Simulation summary

## (1 0 0) SrCuZn₃ surface (Cmcm), slab thickness = 6.0 Å
r2SCAN+D3(BJ) results
electronic density of states near the Fermi level (within about 0.2 eV): 0.465 states/eV per atom

## (11-20) Sr₆Pt₂Au surface (P-31m), slab thickness = 3.7 Å
HSE06 results
electronic density of states near the Fermi level (within about 0.2 eV): 0.488 states/eV per atom

## (0 1 0) SrLa₅Ag₆ surface (Cmmm), slab thickness = 8.0 Å
r2SCAN+SOC results
electronic density of states near the Fermi level (within about 0.2 eV): 1.045 states/eV per atom

## TiGa (I4₁/amd)
HSE06 results
electronic density of states near the Fermi level (within about 0.2 eV): 0.506 states/eV per atom